Crystal	System	Functional	IAO partial charge of Pt [e]	IAO charge on the SO4 ligand [e]	IAO charge per coordinated H2O (avg.) [e]	Hydroxo ligand charge q(OH) from IAO population analysis [e]	IAO charge on the most positive H [e]
aqueous [Pt(SO4)(OH)(H2O)2]⁻	square planar, singlet, ligand bound by 1 sulfuryl O; ligand, in any protonation state: sulfate	ωB97M-V/SMD//B3LYP-D4 with no outer waters	0.87	-1.57	0.16	-0.60	0.451